DFT results

WC gives the (11-20) surface of AgAl in R-3m (5.8 Å film) a calculated band gap E$_{g}$ of 0.00 eV. PW91 gives a WC-type NbN(11$\bar{2}$0) slab (4.4 Å film) (remark: doubtful: it includes the strain energy of another functional's geometry) a surface energy γ of 3.05 J m⁻². DFT-r2SCAN gives a neutral V$_{\mathrm{O}}$ center (site 2 of 2) in tetragonal YSi$_{2}$TaO$_{8}$ in I$\bar{4}$, tetragonal (24-atom cell) a maximum atomic displacement in the host lattice of 0.221 angstrom. Measurements on W (Im-3m) find a mean surface energy of 2.9 J/m² (crystal-vapour). spline MEAM (force field) predicts that a cubic W(1 1 1) slab in Im$\bar{3}$m, cubic (21.1 Å film) has a surface energy γ of 3.82 J m⁻². DFT-PBE gives the (010) surface of Ni2GeSi in Pmc21 (5.7 Å film) a work function Φ of 4.41 eV. DFT-PBEsol gives a tetragonal Al$_{2}$NiCo(1 1 0) slab in P4/mmm, tetragonal (8.2 Å film) a total magnetic moment per atom of 0.03 Bohr magnetons per atom. DFT-r2SCAN predicts that tetragonal InAl$_{3}$ in I4/mmm, tetragonal has an electronic density of states near the Fermi level (within about 0.4 eV) of 0.387 states/eV per atom. When MgO (Fm-3m) is measured, the mean surface energy is 1.2 J/m² (approximate experimental value). rigid-ion Morse (force field) predicts that a wurtzite MgO(11$\bar{2}$0) slab in P6$_{3}$mc, hexagonal (16.5 Å film) has a surface energy γ of 1.28 J m⁻².